Calculated properties

Sm2Mn3Sb4S12 in C2/m | HSE06+D3 (remark: D3 may have made this false) | a: 19.552 Å | cell length b: 3.805 Å | c-axis length: 14.607 Å | β angle: 126.86 degrees
cubic TaN | vdW-DF-cx | a: 4.386 Å [experimental value: a = 4.344 Å (NaCl type)]